Crystal; Symmetry; Theory; Remark; ΔH_f [eV/atom]
Ba2Cu2Cr2TeS5; Pm; PET-OMat-S (machine-learned potential); -; -0.94
Ta2Mo4C3; Cm; N12; doubtful: it includes the strain energy of another functional's geometry; -0.37